First-principles data

[PET-MAD (a learned potential)] second configuration of the Σ3(111) grain boundary in copper: excess volume per unit area = 0.0115 Å